Calculated properties

MACE-MPA-0 (machine-learned potential) gives HfTi3Si2 in P-3m1 a V/N of 15.9 A^3/atom. LDA predicts that ScCdGa in P-6m2 has a DOS within ~0.2 eV of EF of 0.662 states/eV per atom and an average vF of 4.582 10⁵ m/s. PBEsol gives ordered Al1.5In0.5S3 in Cm a calculated energy gap of 2.24 eV. PBEsol predicts that MnNi5 in Cmmm (sheared by +2.25% between the [100] and [010] axes) has a DOS within ~0.2 eV of EF of 1.170 states/eV per atom, a spin polarisation of the electronic states near the Fermi level of -19.03 %, a largest atomic spin magnetic moment of 3.037 Bohr magnetons, a ΔE vs. the undeformed cell of 2.487 meV/atom and a stress in shear of 3.323 GPa. BEEF-vdW predicts that Ta6O in C2/m has a V/N of 16.6 A^3/atom. vdW-DF2 predicts that AgAuO2 in Cmcm has a DOS within ~0.2 eV of EF of 0.134 states/eV per atom. revTPSS predicts that Cu3Ni in Pmm2 has a DOS within ~0.2 eV of EF of 0.532 states/eV per atom and an average vF of 4.526 10⁵ m/s. PBEsol gives In5AlP4As2 in P3m1 a bulk modulus B of 66 GPa.